Formula, Symmetry, Case, Method, Remark, Result
"SiCl₄ on F-covered, Si-terminated TiSi₂(111) (C54 phase, F coverage 13.2 nm⁻²)", -, surface cell area 1.36 nm², RPBE//rev-vdW-DF2, the same calculation in rev-vdW-DF2 missed its lab check on clean surfaces; the surface itself rearranges; the layer rearranges into a lower form than its reference; the layer has a lower arrangement that the search missed; the search may have missed a lower arrangement of the layer; may include a further rebuilding of the surface; the layer is metastable, adsorption energy E_ads (negative = bound) 0.16 eV; weakening of adsorption relative to the clean surface (positive if weaker) -0.05 eV
amorphous 3:2:1 indium-gallium-zinc oxide, -, "O atom (bonded to 2 In, 1 Ga and 1 Zn; 3.02 Å from the defect) at interstitial H (charge -1; as H on metal; nearest metals In at 1.9 Å, In at 2.2 Å, In at 2.7 Å, In at 2.8 Å and Ga at 2.9 Å)", r2SCAN, such values missed their lab check; a learned potential made the glass; usually not the lowest form at this charge, ¹⁷O quadrupole coupling C_Q (eQV_zz/h) 3.77 MHz; asymmetry parameter η of the electric field gradient tensor 0.34
monoclinic gallium oxide, -, "phosphorus substitutional on oxygen, charge +1, at a 3-fold site of O, Cs symmetry, atom: the defect's P, with 1 O and 3 Ga as neighbours", r2SCAN, -, highest single-atom vibrational wavenumber with all other atoms frozen 486 cm^-1; Einstein-oscillator wavenumber ν̃_E for one atom vibrating along its second-stiffest axis in an otherwise rigid lattice 452 cm^-1; lowest vibrational wavenumber from the single-atom partial Hessian (all other atoms frozen) 450 cm^-1
bimolecular gas-phase exchange ScBr₃ + Al(C₂H₅)₃ → Sc(C₂H₅)Br₂ + Al(C₂H₅)₂Br, -, -, collision-limit rate theory on r2SCAN-D4//ωB97X-D3(BJ), "not checked against measurements; no saddle was found, and the real rate may be far lower; the pair may be trapped as a complex", "upper limit to log₁₀ k at 100 °C (high-pressure limit, k in cm³ molecule⁻¹ s⁻¹) -11.2; upper limit to log₁₀ k at 200 °C (high-pressure limit, k in cm³ molecule⁻¹ s⁻¹) -10.7; upper limit to log₁₀ k at 300 °C (high-pressure limit, k in cm³ molecule⁻¹ s⁻¹) -10.3; upper limit to log₁₀ k at 400 °C (high-pressure limit, k in cm³ molecule⁻¹ s⁻¹) -10.1"
bare W(110), -, "surface W atom (bonded to 10 W, and to B of the adsorbate; level with the adsorbate-free surface's top heavy atom) beside the adsorbed product of the step B2H6 → H* + B2H5* (B2H6 dissociates at its B-H bond), coverage 0.88 per nm²", r2SCAN+rVV10, the product may have lower forms, d_min(W–W) 2.68 Å; upper end of the W–W bond-length range 3.19 Å; length of the W-B bond to the adsorbed species 2.42 Å
the aqueous equilibrium [Zr(OH)4(H2O)2] + H3P2O7⁻ + H⁺ ⇌ [Zr(P2O7)(H2O)6], -, "ligand, in any protonation state: pyrophosphate", PBE0-D3(BJ)/SMD//B3LYP-D4 with 12 explicit outer waters, "not checked against measurements, and ωB97M-V/SMD's mean absolute error on binding constants is 2.5 log units; a species often fell apart among outer waters", log Keq at 25 °C 12.2
Al-O bond breaking by HCl(aq) in Al₂O₃ modeled as an AlF₂(H₂O)-OAl(OH)₂(H₂O) cluster, -, "route starting with metal binding of the new group, in 1 M pre-associated etchant with 3 extra explicit solvent waters", r2SCAN-D4/SMD//B3LYP-D4, "this method missed its lab check; includes the metal's uptake of water; the metal may hold too few waters; forms with a further bridge, which can be much lower, were left out", "free energy of the pre-reaction complex with respect to the isolated reactants at 25 °C -55.0 kJ/mol; first transition-state free energy referenced to the reactants at infinite separation (aluminum–chlorine bond formation, 25 °C) -25.2 kJ/mol; G(intermediate) − G(separated reactants) at 25 °C (bond intact, new non-aqua ligand on the metal) -39.2 kJ/mol; ΔG of the product complex vs. separated reactants (25 °C) -26.7 kJ/mol"
"first transition state in the aqueous cleavage of the Si-O bond of SiF-O at a corner of the cube Si8O12, whose other corners bear H (a cluster model of SiO2) by acid hydrolysis with H3O⁺", -, "3 further explicit waters, etchant at 1 mol/L, associative path; at this point: Si-O forms", ωB97M-V/SMD//B3LYP-D4, -, Wiberg index of the scissile Si–O bond to the leaving group 0.61; charge of the central Si in Knizia's intrinsic atomic orbital scheme 1.96 e; net atomic charge of the leaving O from IAO population analysis -0.99 e; Wiberg bond order of the Si–O bond being formed 0.23
amorphous ternary oxide containing gallium and zinc in a mole ratio of 2 to 1, -, metal with a share of the trapped electrons at interstitial H (charge -1; with two electrons trapped on metals), HSE06 ΔSCF on r2SCAN geometries, "not checked against measurements; a learned potential made the glass; without the cell's charged background, about 0.2 eV higher per unit of positive charge; some sites aren't minima in HSE06; most sites include a lasting rearrangement of the glass", "Ga 2p binding energy minus its mean value in the defect-free film (averaged over 39 Ga sites) -0.55 eV; Ga 2p BE shift vs. the defect-free film's Ga mean (lowest of 39 Ga sites) -1.13 eV; Ga 2p chemical shift with respect to the average Ga 2p binding energy in the defect-free film, highest of 39 sites where that atom is gallium 0.00 eV; avg. ΔBE(Ga 2p) (34 sites bonded to 3 O, vs. mean Ga BE of the defect-free film) -0.57 eV; avg. ΔBE(Ga 2p) (3 sites bonded to 4 O, vs. mean Ga BE of the defect-free film) -0.47 eV"
antipolar orthorhombic Pbca ZrO₂, -, "lattice-matched to the polar phase's (101) plane under +2% biaxial strain, in its own preferred orientation by energy", LDA, not checked against measurements, smallest pseudocubic lattice constant 5.014 Å; length of the middle pseudocubic axis 5.117 Å; longest cell edge in the pseudocubic setting 5.237 Å
Pt(111)-(2×2) with 0.25 ML of O in fcc sites, -, "surface Pt atom (bonded to 9 Pt, and to C of the adsorbate; 1.0 Å below the adsorbate-free surface's top heavy atom; one of 2 alike) beside the adsorbed product of the step Pt(MeCp)Me3 → C9H15Pt* + H* (Pt(MeCp)Me3 dissociates at a C-H bond of the ring's methyl), areal coverage of 0.94 per square nanometer", r2SCAN on r2SCAN+rVV10 geometries, the program warned about the relaxation's electronic state; the product may have lower forms, "Pt Bader charge (ground state) 0.08 e; net Bader charge of the core-ionized platinum atom, core-hole charge included 0.11 e; range of initial-state Pt 4f7/2 core-level shifts among like atoms (max − min) 0.11 eV"
"Ge(100)-p(2×2) (clean, buckled dimers)", -, "gain peak (mostly the symmetric C-H stretch of CH3 bonded to N) in the infrared difference spectrum (after less before, reacting groups only, field normal to the surface, 20 cm-1 line width) of the step Hf(NMe2)4 → Hf(NMe2)3* + NMe2*, cell area 1.3 nm²", r2SCAN+rVV10, the product may have lower forms, wave number (harmonic) 2951 cm^-1
amorphous In-Zn oxide (In:Zn = 1:5), -, "O atom (bonded to 4 Zn; 2.59 Å from the defect) at an O vacancy holding two H (charge 0; as two H on metals; the missing O was bonded to 2 In and 2 Zn; nearest metals Zn at 2.1 Å, Zn at 2.1 Å, In at 2.2 Å, In at 2.8 Å and Zn at 3.2 Å)", HSE06 on r2SCAN geometries, such values missed their lab check; a learned potential made the glass, ¹⁷O quadrupole coupling C_Q (eQV_zz/h) -2.06 MHz
reaction IrCl(CO)₃* → IrCl(CO)₂* + CO* on Al/Ir-terminated IrAl(110) precovered with 5.9 CH₃ per nm², -, surface cell area 1.02 nm², rev-vdW-DF2, this method missed its lab check on clean surfaces' barriers, "forward barrier Ea,fwd, referenced to the adsorbed reactant 0.37 eV; TS energy vs. gas-phase reactant -2.25 eV; difference in gas-referenced transition-state energy between the covered and clean surfaces (covered − clean) 0.69 eV"
TiTaN₂, #141, "interstitial cadmium atom, ordered alloy", PBEsol on r2SCAN geometries, not checked against measurements; it pushes an atom of Ta off its site, Cd defect formation energy (reference: elemental bulk Cd) 12.60 eV
Te substituting for P in free-standing puckered monolayer black phosphorus, -, -, rev-vdW-DF2, depends on the cell's size; such values missed their lab check, trap level Et − Ev (0/1−) 0.91 eV; trap depth Ec − Et (0/1−) -0.13 eV; ε(0/-1) − E_vac -4.24 eV